DFT results

Q: What does r2SCAN+rVV10 give for YSbSe₄ (space group Pnma)?
A: The total magnetic moment per atom is 0.00 μB/atom.

Task: estimate the DFT (r2SCAN) result for Fe₈S₇Cl (space group P4mm).
Answer: E_f -0.51 eV/atom

Task: estimate the r2SCAN+U+rVV10 result for VMoF₈ (space group P2₁) (remark: the magnetic order is undecided).
Answer: largest local moment 1.52 μ_B, volume magnetization μ0M 0.25 T and magnetic energy difference ΔE = E_other − EFM (lowest-energy other order) 0.0 meV per magnetic atom

Q: What does DFT (r2SCAN) give for CuScO (space group R3̄m)?
A: The density is 4.84 g cm⁻³, the energy above the convex hull of competing phases is 332 meV/atom, the atomisation energy per atom is 5.50 eV/atom and the Fermi-level density of states is 0.15 per eV per atom.

Task: estimate the r2SCAN+U result for MnFeF₆ (space group C2/c).
Answer: density 2.69 g cm⁻³ and energy above the convex hull of competing phases 43 meV/atom

Task: estimate the DFT (r2SCAN) result for Sc₂GeSe₅ (space group P1̄).
Answer: density 4.43 g cm⁻³, energy above the convex hull of competing phases 17 meV/atom and atomisation energy per atom 4.40 eV/atom

Task: estimate the DFT (r2SCAN) result for YTaN (space group P4/nmm).
Answer: total magnetic moment per atom 0.00 μB/atom

Task: estimate the r2SCAN+rVV10 result for Ti₂SnO₅ (space group Pbca).
Answer: volume per atom 12.3 Å³ per atom

Q: What does DFT (r2SCAN) give for Ta₂NiH₃ (space group Pna2₁)?
A: The shear modulus is 89 GPa and the tensile modulus is 235 GPa.

Q: What does r2SCAN+rVV10 give for TaNF₂ (space group P2₁)?
A: The density is 7.88 g cm⁻³, the energy above the convex hull of competing phases is -5 meV/atom and the atomisation energy per atom is 6.35 eV/atom.

Q: What does r2SCAN+rVV10 give for HfFe3Ag2As4 (space group P21/c)?
A: The volume per atom is 15.7 Å³ per atom.

Q: What does DFT (r2SCAN) give for Mg₆Ti₈N₉ (space group P3̄m1)?
A: The E_f is -1.43 eV/atom.

Task: estimate the hybrid DFT (HSE06) result for alpha-WO₃ (space group P4/nmm).
Answer: calculated band gap 1.76 eV
Experimentally, WO3 (monoclinic, P21/c) has a band gap of 2.8 eV.

Task: estimate the hybrid DFT (HSE06) result for FeSc3O6 (space group Pna21).
Answer: calculated direct gap Eg^dir 4.56 eV and density 3.99 g cm⁻³

Task: estimate the hybrid DFT (HSE06) result for Ba₃PbPo₃Te (space group Pm3̄m).
Answer: calculated direct gap Eg^dir 1.72 eV

Q: What does DFT (r2SCAN) give for a (100)-oriented surface of GdRuO₄ (space group Pca2₁)?
A: The surface formation energy is 1.09 J/m^2.